Calculated properties

Cd3In2Se6 in R3 by DFT-HSE06 => computed minimum vertical gap between the valence and conduction bands 1.67 eV
(110) PrMnO4 surface in P21/c, slab: large by the study of adsorption in HSE06+D4 (starting from r²SCAN's structures) => HSE06-D4 adsorption energy of OH 2.041 eV
Sb4Se3S3 in P21/m by r²SCAN+rVV10 => net magnetization 0.00 μB/atom
Ca2Ir3O8 in R-3m by DFT-r2SCAN => equilibrium crystal shape (ECS) elongation 1, degree of flatness of the equilibrium particle shape 1.51, average surface energy of the equilibrium crystal shape 1.204 J/m2, energy of formation for a particle 5 nanometres in size -1.498 eV per atom, sphericity (Wulff construction) 0.92
PaZr2 in P6/mmm by r²SCAN+rVV10 => mean atomic volume 24.1 Å³/atom
δ-NiIn by RPA on RPBE's orbitals, for r²SCAN's lowest face => RPA surface energy 1.18 J/m2
Cs2TlInI6 in Fm-3m by r²SCAN+rVV10 => mean atomic volume 46.4 Å³/atom
(221) LaPd4As2 surface in P42/mnm by DFT-r2SCAN => surface energy γ 1.11 J/m2
ThHfN2 in R-3m by DFT-r2SCAN => formation energy from the elements -1.81 eV per atom
(017) La3Ni4Si4 surface in Immm, non-spin-polarized by DFT-PBEsol => surface energy γ 1.26 J/m2
Ba8SrAu4ZrO16 in P1 by DFT-r2SCAN => mean atomic volume 18.1 Å³/atom
La4Se7S in P1 by G0W0 from r²SCAN => computed G0W0 band gap 0.79 eV
AgCd2InS4 in Cm by DFT-r2SCAN => computed minimum vertical gap between the valence and conduction bands 0.59 eV
HfZr27Te26 in Amm2 by DFT-r2SCAN => K0 98 GPa
(11-3) double perovskite La2CoIrO6 surface by DFT-r2SCAN => surface energy γ 1.31 J/m2
Hg2Sb2O7 in Fd-3m by r²SCAN+rVV10 => mean atomic volume 12.7 Å³/atom